r2SCAN+rVV10 gives C4H8AgNO4S2 in P2_1/c a distance to the next valence band of 0.00 eV.

r²SCAN gives strontium pyrotantalate in Cmc2_1 a distance to the next valence band of 0.01 eV.

r²SCAN gives lithium hexafluorostannate in P4_2/mnm a distance to the next valence band of 0.07 eV.

r2SCAN+rVV10 gives Tl2PbI4 in C2/m a distance to the next valence band of 0.50 eV.

r2SCAN+rVV10 predicts that Fr3PaS4 in Cmmm has a distance to the next valence band of 0.59 eV.

r²SCAN predicts that CaScO(BO3) in Pnma has a distance to the next valence band of 0.06 eV.

r²SCAN gives Ce3Sb2N2 in C2/m a distance to the next valence band of 0.18 eV.

r²SCAN predicts that Ce3GeO8 in I-42m has a distance to the next valence band of 0.00 eV.

r2SCAN+rVV10 gives C6H4N2S4 in P21/c a distance to the next valence band of 0.00 eV.

r2SCAN+rVV10 gives ZnGeSe2 in P3m1 a distance to the next valence band of 0.94 eV.

r²SCAN gives CsBa2BiO5 in Immm a distance to the next valence band of 0.03 eV.

r2SCAN+rVV10 predicts that Rb2KLuCl6 in Fm-3m has a distance to the next valence band of 0.00 eV.

r²SCAN gives La3O3Se in R-3 a distance to the next valence band of 2.94 eV.

r2SCAN+rVV10 gives Cs5AsP4S12 in P4_2/m a distance to the next valence band of 0.00 eV.

r²SCAN predicts that Tl2PbO4 in Fd-3m has a distance to the next valence band of 0.00 eV.

r²SCAN gives Rb2SF6 in Fm-3m a distance to the next valence band of 2.77 eV.

r2SCAN+rVV10 gives C12OBr10 in P-1 a distance to the next valence band of 0.03 eV.

r2SCAN+rVV10 gives C14H10Li2O6 in P21/c a distance to the next valence band of 0.00 eV.

r2SCAN+rVV10 gives NaHg2GaCl4 in P1 a distance to the next valence band of 1.68 eV.

r2SCAN+rVV10 predicts that C10H10F2N2O4 in P21 has a distance to the next valence band of 0.00 eV.

r2SCAN+rVV10 predicts that C12H12N2Te2 in P-1 has a distance to the next valence band of 1.29 eV.

r²SCAN gives Ti2Pt2InBi in I-42d a distance to the next valence band of 0.00 eV.

r2SCAN+rVV10 predicts that Rb3BiCl6 in P2_1/c has a distance to the next valence band of 0.00 eV.

r²SCAN predicts that Li3RhF6 in R-3 has a distance to the next valence band of 0.00 eV.